Computed values

Crystal	Space group	Functional	Result
tetragonal Nb-W-Mo compound Nb3WMo4	P4/mmm	r2SCAN	N(EF) with SOC 0.52 per eV per atom
tetragonal calcium gold zinc silicide Ca2AuZn4Si3	P-4m2	r2SCAN	atomic volume 18.1 Å^3/atom
tetragonal Hf2CoPdCu2Al2	P-4m2	r2SCAN	plasma frequency ωp 2.59 eV; root mean square (RMS) electron velocity on the Fermi surface 3.30 ×10⁵ m/s; figure of merit ρ0λ 27.9 ×10⁻¹⁶ Ω m²; minimum plasma energy ħω_p 2.49 eV; ωp,max 2.79 eV; resistivity–mean free path product along the best axis 24.4 ×10⁻¹⁶ Ω m²
Ti8Sn2C3N3	P-3m1	r2SCAN	atomic volume 12.1 Å^3/atom
FeHf8Te6	Pmmn	r2SCAN	slope of ln(magnetic moment) vs. ln(volume) 3.06; B 64.9 GPa
monoclinic lanthanum gallium selenide LaGaSe2	Pm	r2SCAN+rVV10	electron density-of-states effective mass 0.89 mₑ; effective conduction band density of states (300 K) 2.1e+19 cm^-3; gap to the next-higher conduction band 0.96 eV; hole effective mass 0.42 mₑ; mh* (DOS) 0.43 mₑ; valence band effective density of states Nv at 300 K 7e+18 cm^-3
hexagonal zirconium aluminum phosphide Zr6Al2P	P-62m	r2SCAN	elastic stiffness constant C11 196 GPa; elastic stiffness constant C12 61.9 GPa; elastic stiffness constant C13 100 GPa; elastic stiffness constant C33 157 GPa; elastic stiffness constant C44 78.8 GPa
triclinic C12H8CdN2O5	P-1	r2SCAN+rVV10	N 2p electron count per atom (filled states) 3.7; DOS-weighted average of E − E_VBM over occupied N 2p states -4.04 eV; H 1s electron count per atom (filled states) 0.6; DOS-weighted average of E − E_VBM over occupied H 1s states -5.74 eV; Cd 4d electron count per atom (filled states) 10; DOS-weighted average of E − E_VBM over occupied Cd 4d states -5.99 eV
tetragonal CaNi2AsP	I4mm	r2SCAN	shortest Ni–P bond length 2.25 angstrom; shortest Ni–As bond length 2.36 angstrom; shortest Ca–As bond length 3.05 angstrom
monoclinic Ba(N3)Cl	P21/m	GW (G0W0@r2SCAN)	calculated electronic band gap 7.07 eV
monoclinic Sr-Cu-Au compound SrCuAu11	C2/m	r2SCAN	small-sphere absorption in water over the 400–700 nm range 27 μm²/μm³; small-sphere absorption in water over the 700–1350 nm range 3.5 μm²/μm³
orthorhombic strontium terbium oxide SrTb2O4	Pnma	r2SCAN	zz component of the Sr electric-field-gradient tensor in its principal axis system 2.23 ×10²¹ V/m²; electric field gradient asymmetry η at the strontium nucleus 0.52; Sr quadrupolar coupling constant CQ (absolute value) 16.5 MHz; highest ν_NQR(Sr) 2.68 MHz
tetragonal La-Ni-Rh-Sn compound La2NiRh4Sn3	P-4m2	r2SCAN	Ni quadrupolar coupling constant CQ (absolute value) 0.320 MHz; highest ν_NQR(Ni) 0.160 MHz
CaRuF5	P21/c	HSE06	calculated Eg^dir 2.84 eV
monoclinic HfZr2Ni2Pd2As4	Pm	r2SCAN	plasma frequency ωp 0.99 eV; root mean square (RMS) electron velocity on the Fermi surface 2.38 ×10⁵ m/s; figure of merit ρ0λ 127 ×10⁻¹⁶ Ω m²; minimum plasma energy ħω_p 0.75 eV; ωp,max 1.13 eV; resistivity–mean free path product along the best axis 90.9 ×10⁻¹⁶ Ω m²
monoclinic vanadium carbide V3C2	P21/m	r2SCAN	bare intraband plasma frequency ħω_p 3.43 eV; minimum Drude plasma frequency over polarization directions 2.94 eV; lowest plasmon excitation energy 12.43 eV; solar absorptance of an opaque sample 42 %; luminous transmittance of a 10 nm thick film 21 %; width of the hyperbolic frequency range 0.00 eV